Cu2MnSnSe4 (space group No. 121), using the Cu2MnSnS4 cell parameters by PBE → density of states within about 0.2 eV of the Fermi level 0.219 states/eV per atom, spin polarisation near the Fermi level 12.35 %, largest spin moment on one atom 3.810 μB